Computed values

Formula	Space group	Functional	Magnitude of C_Q(Co) [MHz]	Maximum cobalt nuclear quadrupole resonance (NQR) frequency [MHz]
Zr3Co2Au3	P-62m, No. 189	DFT-r2SCAN	76.1	16.3